Relaxed structures from a DFT study of Pd on Si's site at the 90° Shockley partial in Si (Fd-3m)

They can include metastable forms and reference structures, such as a clean host or a free molecule. Learned potentials proposed many of the starting structures, and made any amorphous part.

The defect in the dipole's cell (PdSi575, charge -2), relaxed in r2SCAN:
576
Lattice="18.8602 -18.9094 0.0129 21.0645 18.9094 -0.0214 0 0 15.3992" pbc="T T T"
Si 19.63 -16.151 0.018
Si 21.819 -15.348 0.019
Si 15.047 -13.031 0.011
Si 21.734 -12.989 0.013
Si 17.269 -12.22 0.015
Si 23.919 -12.156 0.011
Si 10.544 -9.88 0.017
Si 17.255 -9.852 0.011
Si 23.905 -9.812 0.006
Si 19.482 -9.058 0.01
Si 19.527 -6.695 0.009
Si 8.26 -5.883 0.011
Si 15.071 -5.903 0.004
Si 21.757 -5.899 0.004
Si 28.361 -5.899 0.018
Si 34.831 -3.675 0.007
Si 15.174 -3.536 0.003
Si 21.877 -3.539 0.003
Si 28.448 -3.548 0.025
Si 3.678 -2.753 0.021
Si 17.45 -2.761 0.002
Si 17.748 -0.411 0.01
Si 1.078 0.395 0.032
Si 20.261 2.743 0.004
Si 7.336 2.793 0.001
Si 13.742 2.893 0.015
Si 22.51 3.541 0.004
Si 29.287 3.487 0.039
Si 36.166 3.506 -0.002
Si 15.951 3.602 0.005
Si 16.013 5.938 0.008
Si 22.616 5.9 0.003
Si 29.327 5.863 0.043
Si 31.59 6.626 -0.001
Si 18.226 6.703 0.002
Si 24.86 6.68 0.006
Si 18.249 9.048 0.005
Si 24.89 9.047 0.004
Si 13.847 9.834 0.022
Si 20.456 9.845 -0.001
Si 27.124 9.836 0.016
Si 20.422 12.201 -0.002
Si 27.1 12.21 0.002
Si 16.032 12.913 0.001
Si 22.63 12.996 -0.004
Si 22.536 15.355 -0.006
Si 18.112 16.128 -0.006
Si 3.344 -0.395 0.082
Si 7.629 0.43 0.071
Si 13.824 12.168 0.053
Si 30.646 -2.74 0.156
Si 13.349 0.61 0.262
Si 31.254 -0.474 0.668
Si 11.135 0.616 1.254
Si 33.378 -0.624 1.738
Si 11.723 -3.427 1.805
Si 10.575 2.868 1.758
Si 16.301 -16.158 1.932
Si 18.504 -15.354 1.942
Si 18.411 -12.996 1.936
Si 25.022 -12.955 1.921
Si 13.881 -12.273 1.935
Si 20.62 -12.201 1.935
Si 13.888 -9.878 1.928
Si 20.597 -9.844 1.931
Si 27.19 -9.812 1.904
Si 16.128 -9.072 1.938
Si 29.407 -9.084 1.923
Si 9.428 -9.045 1.943
Si 22.806 -9.039 1.932
Si 29.411 -6.762 1.928
Si 16.17 -6.694 1.939
Si 22.845 -6.688 1.929
Si 9.436 -6.64 1.931
Si 18.418 -5.911 1.935
Si 25.061 -5.899 1.921
Si 11.688 -5.828 1.869
Si 4.833 -3.529 1.95
Si 18.531 -3.546 1.936
Si 25.166 -3.547 1.921
Si 33.773 -2.915 1.945
Si 20.785 -2.753 1.924
Si 27.384 -2.771 1.945
Si 14.062 -2.705 1.907
Si 21.065 -0.402 1.907
Si 27.664 -0.415 1.878
Si 23.341 0.388 1.854
Si 37.702 0.392 1.911
Si 23.617 2.741 1.921
Si 4.07 2.763 1.934
Si 16.966 2.751 1.934
Si 32.708 3.35 1.915
Si 19.192 3.54 1.93
Si 25.903 3.493 1.918
Si 6.221 3.611 1.905
Si 12.709 3.73 1.92
Si 32.707 5.772 1.917
Si 19.297 5.895 1.927
Si 25.983 5.872 1.924
Si 12.732 6.037 1.929
Si 14.947 6.739 1.932
Si 21.52 6.695 1.926
Si 8.339 6.774 1.86
Si 28.254 9.05 1.949
Si 14.952 9.067 1.942
Si 21.555 9.055 1.927
Si 17.157 9.832 1.934
Si 23.779 9.849 1.926
Si 17.125 12.169 1.937
Si 23.754 12.213 1.925
Si 19.311 12.984 1.925
Si 25.977 13.015 1.927
Si 19.216 15.335 1.918
Si 21.398 16.143 1.919
Si 21.075 18.502 1.928
Si 31.6 -5.986 2.015
Si 7.058 -2.704 1.957
Si 14.532 -0.376 2.007
Si 4.477 0.417 2.002
Si 16.751 0.396 1.957
Si 30.357 2.639 2.001
Si 28.236 6.661 1.974
Si 31.583 -3.656 2.074
Si 6.79 -0.337 2.107
Si 29.866 0.324 2.342
Si 11.236 -0.342 3.463
Si 34.297 0.328 3.709
Si 9.464 3.687 3.694
Si 26.091 -9.062 3.837
Si 12.774 -9.04 3.845
Si 26.102 -6.733 3.847
Si 12.794 -6.638 3.824
Si 28.317 -6.026 3.85
Si 21.865 -3.548 3.847
Si 24.092 -2.755 3.841
Si 10.663 -2.65 3.753
Si 24.316 -0.4 3.818
Si 36.593 -0.419 3.804
Si 1.098 0.404 3.849
Si 26.538 0.369 3.764
Si 33.975 2.691 3.822
Si 13.682 2.781 3.826
Si 22.517 3.538 3.843
Si 36.198 3.52 3.834
Si 22.625 5.903 3.846
Si 9.447 6.012 3.762
Si 24.87 6.688 3.842
Si 11.64 6.777 3.85
Si 24.907 9.065 3.846
Si 20.415 12.191 3.849
Si 22.62 12.987 3.847
Si 22.521 15.344 3.843
Si 18.116 16.14 3.845
Si 19.635 -16.147 3.868
Si 21.822 -15.343 3.87
Si 15.055 -13.022 3.857
Si 21.728 -12.992 3.861
Si 17.279 -12.221 3.861
Si 23.921 -12.192 3.856
Si 10.544 -9.879 3.862
Si 17.26 -9.855 3.858
Si 23.891 -9.848 3.853
Si 19.486 -9.063 3.857
Si 19.527 -6.703 3.855
Si 15.057 -5.876 3.862
Si 21.753 -5.904 3.852
Si 8.324 -5.802 3.865
Si 28.344 -3.717 3.858
Si 34.831 -3.631 3.888
Si 15.134 -3.498 3.867
Si 8.313 -3.387 3.855
Si 3.655 -2.76 3.865
Si 17.43 -2.747 3.863
Si 3.331 -0.401 3.872
Si 17.729 -0.397 3.916
Si 13.433 0.423 3.9
Si 20.001 0.39 3.864
Si 20.27 2.742 3.852
Si 26.989 2.702 3.873
Si 7.291 2.895 3.857
Si 15.899 3.55 3.854
Si 29.347 5.825 3.914
Si 15.99 5.902 3.856
Si 31.603 6.624 3.85
Si 18.208 6.677 3.852
Si 18.24 9.025 3.853
Si 11.639 9.097 3.855
Si 13.857 9.821 3.875
Si 20.445 9.835 3.851
Si 27.142 9.88 3.86
Si 13.842 12.144 3.902
Si 27.142 12.267 3.851
Si 16.029 12.941 3.87
Si 30.477 -2.849 4.018
Si 29.325 3.425 3.959
Si 7.703 0.605 4.123
Si 29.896 -0.603 4.55
Si 9.907 0.609 5.123
Si 27.69 -0.605 5.538
Si 10.442 2.853 5.626
Si 11.714 -3.438 5.738
Si 33.429 -0.434 5.725
Si 37.71 0.392 5.722
Si 8.353 6.752 5.713
Si 16.289 -16.161 5.79
Si 18.497 -15.361 5.795
Si 18.405 -13.002 5.791
Si 25.019 -12.942 5.795
Si 13.933 -12.217 5.784
Si 20.614 -12.21 5.789
Si 20.586 -9.854 5.786
Si 13.912 -9.84 5.771
Si 27.195 -9.824 5.758
Si 9.428 -9.051 5.789
Si 16.148 -9.054 5.781
Si 22.794 -9.059 5.778
Si 29.401 -9.059 5.791
Si 16.184 -6.687 5.777
Si 22.823 -6.713 5.78
Si 29.402 -6.737 5.798
Si 9.435 -6.649 5.786
Si 31.608 -5.997 5.838
Si 18.429 -5.909 5.779
Si 25.033 -5.94 5.773
Si 11.683 -5.836 5.763
Si 18.542 -3.55 5.777
Si 25.1 -3.604 5.775
Si 4.817 -3.541 5.782
Si 27.308 -2.891 5.766
Si 20.793 -2.754 5.775
Si 33.713 -2.801 5.783
Si 7.029 -2.706 5.772
Si 14.024 -2.7 5.817
Si 21.068 -0.404 5.783
Si 4.317 0.41 5.824
Si 16.596 0.402 5.844
Si 23.303 0.403 5.761
Si 16.951 2.745 5.782
Si 4.071 2.774 5.784
Si 23.597 2.753 5.775
Si 19.186 3.529 5.774
Si 25.87 3.529 5.771
Si 32.853 3.496 5.785
Si 6.229 3.632 5.8
Si 12.656 3.584 5.753
Si 12.7 5.93 5.76
Si 19.294 5.887 5.775
Si 25.967 5.896 5.775
Si 32.776 5.871 5.775
Si 14.914 6.692 5.782
Si 21.519 6.686 5.771
Si 28.222 6.675 5.803
Si 14.937 9.031 5.795
Si 21.554 9.046 5.773
Si 28.252 9.059 5.785
Si 17.148 9.804 5.778
Si 23.777 9.838 5.771
Si 17.127 12.143 5.776
Si 23.75 12.203 5.769
Si 19.309 12.983 5.773
Si 25.968 13.008 5.771
Si 19.222 15.341 5.77
Si 21.408 16.146 5.771
Si 21.111 18.511 5.755
Si 31.581 -3.673 5.889
Si 6.526 -0.371 5.883
Si 14.271 -0.338 5.945
Si 30.625 2.681 5.879
Si 31.242 0.371 6.171
Si 9.814 -0.373 7.308
Si 26.748 0.339 7.533
Si 10.412 -2.682 7.596
Si 24.441 -0.403 7.634
Si 34.509 0.357 7.628
Si 9.461 3.678 7.586
Si 9.439 6.001 7.64
Si 19.63 -16.151 7.724
Si 21.819 -15.349 7.722
Si 15.06 -13.008 7.718
Si 21.732 -12.991 7.715
Si 17.282 -12.21 7.719
Si 23.917 -12.16 7.712
Si 10.546 -9.873 7.718
Si 17.259 -9.844 7.713
Si 23.899 -9.817 7.707
Si 12.783 -9.06 7.699
Si 19.485 -9.056 7.711
Si 26.107 -9.033 7.684
Si 12.816 -6.673 7.675
Si 19.524 -6.694 7.711
Si 26.135 -6.693 7.698
Si 8.26 -5.883 7.71
Si 15.073 -5.902 7.705
Si 21.753 -5.902 7.707
Si 28.348 -5.924 7.721
Si 28.397 -3.579 7.726
Si 34.816 -3.642 7.683
Si 8.188 -3.509 7.699
Si 15.175 -3.535 7.704
Si 21.864 -3.542 7.707
Si 3.681 -2.751 7.723
Si 17.451 -2.761 7.704
Si 24.098 -2.749 7.699
Si 17.748 -0.411 7.713
Si 36.723 -0.415 7.673
Si 1.085 0.397 7.74
Si 19.989 0.391 7.695
Si 20.257 2.741 7.702
Si 27.013 2.7 7.66
Si 33.999 2.694 7.723
Si 7.336 2.793 7.701
Si 13.741 2.892 7.715
Si 29.324 3.444 7.733
Si 22.503 3.541 7.699
Si 36.21 3.535 7.711
Si 15.951 3.601 7.705
Si 29.348 5.839 7.713
Si 16.013 5.936 7.708
Si 22.613 5.9 7.7
Si 31.604 6.633 7.702
Si 11.643 6.743 7.681
Si 18.227 6.697 7.7
Si 24.856 6.683 7.7
Si 18.251 9.04 7.702
Si 24.889 9.05 7.7
Si 11.643 9.066 7.689
Si 13.852 9.823 7.72
Si 20.456 9.845 7.698
Si 27.121 9.845 7.707
Si 20.424 12.201 7.698
Si 27.099 12.216 7.698
Si 16.027 12.932 7.687
Si 22.631 12.996 7.696
Si 22.54 15.355 7.696
Si 18.109 16.129 7.691
Si 3.349 -0.392 7.786
Si 7.63 0.43 7.771
Si 13.831 12.154 7.751
Si 30.613 -2.853 7.855
Si 13.351 0.609 7.962
Si 31.149 -0.604 8.346
Si 11.136 0.615 8.954
Si 33.338 -0.619 9.393
Si 11.724 -3.428 9.506
Si 10.575 2.867 9.458
Si 18.504 -15.354 9.65
Si 18.411 -12.997 9.643
Si 25.021 -12.956 9.623
Si 13.882 -12.271 9.643
Si 20.619 -12.201 9.639
Si 13.887 -9.876 9.632
Si 20.596 -9.844 9.634
Si 27.189 -9.814 9.606
Si 16.127 -9.072 9.641
Si 29.406 -9.087 9.625
Si 9.429 -9.045 9.644
Si 22.805 -9.04 9.634
Si 29.408 -6.767 9.633
Si 16.17 -6.694 9.642
Si 22.843 -6.689 9.631
Si 9.436 -6.64 9.63
Si 18.418 -5.912 9.638
Si 25.059 -5.901 9.624
Si 11.689 -5.828 9.57
Si 18.529 -3.547 9.641
Si 25.16 -3.549 9.625
Si 33.759 -2.912 9.625
Si 20.783 -2.754 9.632
Si 14.062 -2.705 9.608
Si 21.061 -0.402 9.618
Si 27.607 -0.416 9.559
Si 23.334 0.389 9.574
Si 37.697 0.39 9.631
Si 23.611 2.742 9.61
Si 4.071 2.763 9.636
Si 16.965 2.751 9.635
Si 32.709 3.358 9.645
Si 19.192 3.538 9.631
Si 25.895 3.498 9.604
Si 6.222 3.611 9.606
Si 12.709 3.729 9.62
Si 32.707 5.779 9.629
Si 19.297 5.893 9.628
Si 25.979 5.876 9.613
Si 12.732 6.036 9.629
Si 14.947 6.737 9.633
Si 21.52 6.693 9.626
Si 28.234 6.658 9.643
Si 8.339 6.773 9.561
Si 28.255 9.047 9.627
Si 14.952 9.065 9.645
Si 21.555 9.053 9.625
Si 17.157 9.83 9.623
Si 23.779 9.848 9.624
Si 17.125 12.167 9.619
Si 23.755 12.212 9.624
Si 19.311 12.983 9.622
Si 25.978 13.015 9.626
Si 19.214 15.335 9.617
Si 21.398 16.142 9.617
Si 21.074 18.501 9.631
Si 16.301 -16.16 9.655
Si 31.605 -6.015 9.713
Si 4.834 -3.53 9.65
Si 27.377 -2.773 9.654
Si 7.059 -2.704 9.657
Si 14.533 -0.377 9.709
Si 4.48 0.417 9.705
Si 16.752 0.396 9.66
Si 30.346 2.664 9.723
Si 31.586 -3.694 9.788
Si 6.793 -0.337 9.807
Si 29.791 0.353 9.956
Si 11.235 -0.343 11.162
Si 9.465 3.685 11.394
Si 26.097 -9.051 11.538
Si 12.77 -9.043 11.549
Si 26.118 -6.718 11.547
Si 12.793 -6.641 11.526
Si 24.102 -2.751 11.549
Si 10.662 -2.65 11.453
Si 24.344 -0.397 11.529
Si 36.541 -0.429 11.498
Si 34.202 0.265 11.457
Si 26.576 0.372 11.492
Si 13.683 2.781 11.526
Si 22.521 3.538 11.542
Si 36.158 3.493 11.547
Si 22.626 5.902 11.545
Si 9.447 6.01 11.463
Si 24.872 6.686 11.541
Si 18.239 9.029 11.549
Si 24.907 9.062 11.544
Si 20.414 12.19 11.548
Si 27.144 12.258 11.546
Si 22.62 12.985 11.547
Si 22.518 15.342 11.543
Si 18.113 16.137 11.54
Si 19.637 -16.148 11.573
Si 21.823 -15.341 11.571
Si 15.038 -13.044 11.566
Si 21.73 -12.989 11.563
Si 17.265 -12.232 11.565
Si 23.923 -12.187 11.557
Si 10.542 -9.885 11.565
Si 17.255 -9.864 11.561
Si 23.898 -9.841 11.554
Si 19.482 -9.067 11.559
Si 19.528 -6.705 11.557
Si 28.332 -5.996 11.552
Si 15.055 -5.877 11.564
Si 21.754 -5.903 11.555
Si 8.323 -5.804 11.564
Si 28.395 -3.679 11.56
Si 34.837 -3.656 11.563
Si 15.133 -3.499 11.569
Si 21.871 -3.547 11.552
Si 8.312 -3.389 11.555
Si 3.654 -2.763 11.565
Si 17.428 -2.748 11.566
Si 3.331 -0.403 11.572
Si 17.73 -0.398 11.621
Si 1.098 0.402 11.551
Si 13.433 0.423 11.6
Si 20.003 0.391 11.573
Si 33.927 2.642 11.561
Si 20.272 2.743 11.552
Si 26.968 2.72 11.556
Si 7.292 2.894 11.557
Si 15.9 3.551 11.555
Si 15.991 5.903 11.557
Si 29.324 5.852 11.589
Si 31.591 6.617 11.56
Si 18.208 6.68 11.551
Si 11.64 6.775 11.55
Si 11.638 9.095 11.557
Si 13.855 9.82 11.578
Si 20.445 9.834 11.55
Si 27.145 9.869 11.552
Si 13.839 12.143 11.614
Si 16.03 12.924 11.55
Si 30.528 -2.783 11.7
Si 29.27 3.477 11.661
Si 7.704 0.604 11.824
Si 30.123 -0.465 12.153
Si 9.907 0.608 12.823
Si 27.859 -0.564 13.21
Si 10.443 2.853 13.326
Si 11.713 -3.438 13.438
Si 33.306 -0.598 13.446
Si 37.686 0.379 13.41
Si 8.353 6.753 13.412
Si 21.094 18.507 13.446
Si 16.278 -16.172 13.49
Si 18.486 -15.366 13.493
Si 18.402 -13.006 13.491
Si 25.02 -12.941 13.495
Si 13.894 -12.25 13.486
Si 20.613 -12.209 13.488
Si 13.899 -9.864 13.471
Si 20.59 -9.851 13.485
Si 27.196 -9.822 13.457
Si 9.426 -9.053 13.49
Si 16.136 -9.067 13.482
Si 22.8 -9.051 13.478
Si 29.399 -9.056 13.49
Si 9.433 -6.651 13.486
Si 16.18 -6.695 13.477
Si 22.838 -6.701 13.479
Si 29.403 -6.734 13.499
Si 31.597 -5.972 13.542
Si 18.426 -5.913 13.479
Si 25.051 -5.917 13.473
Si 11.681 -5.837 13.463
Si 18.542 -3.553 13.477
Si 25.148 -3.577 13.473
Si 4.817 -3.547 13.481
Si 33.763 -2.882 13.484
Si 20.795 -2.754 13.477
Si 27.364 -2.839 13.464
Si 7.028 -2.708 13.471
Si 14.022 -2.7 13.517
Si 21.084 -0.404 13.488
Si 4.316 0.409 13.523
Si 16.593 0.403 13.544
Si 23.327 0.4 13.471
Si 16.954 2.746 13.482
Si 4.073 2.774 13.483
Si 23.599 2.753 13.476
Si 32.714 3.393 13.491
Si 19.189 3.533 13.474
Si 25.867 3.529 13.476
Si 6.23 3.632 13.5
Si 12.656 3.584 13.453
Si 32.737 5.799 13.478
Si 12.7 5.93 13.46
Si 19.295 5.892 13.475
Si 25.967 5.896 13.477
Si 14.913 6.695 13.483
Si 21.522 6.685 13.472
Si 28.219 6.678 13.507
Si 14.935 9.035 13.498
Si 21.554 9.046 13.473
Si 28.249 9.057 13.485
Si 17.147 9.806 13.475
Si 23.779 9.835 13.472
Si 17.124 12.145 13.473
Si 23.749 12.2 13.469
Si 19.307 12.98 13.472
Si 25.97 12.998 13.47
Si 19.216 15.336 13.469
Si 21.401 16.144 13.468
Si 31.587 -3.646 13.594
Si 6.525 -0.373 13.583
Si 14.269 -0.337 13.645
Si 30.414 2.617 13.567
Pd 31.279 0.471 13.892
Si 9.813 -0.373 15.009
Si 26.84 0.341 15.218
Si 10.411 -2.682 15.295
Si 24.502 -0.4 15.332
Si 34.463 0.292 15.286
Si 9.461 3.679 15.286
Si 9.439 6.002 15.339
Si 12.778 -9.063 15.396
Si 26.112 -9.023 15.382
Si 12.815 -6.676 15.374
Si 26.149 -6.68 15.396
Si 8.186 -3.51 15.398
Si 24.116 -2.742 15.391
Si 36.702 -0.421 15.362
Si 19.989 0.392 15.39
Si 33.951 2.632 15.387
Si 27.011 2.71 15.373
Si 11.643 6.745 15.38
Si 11.642 9.067 15.387
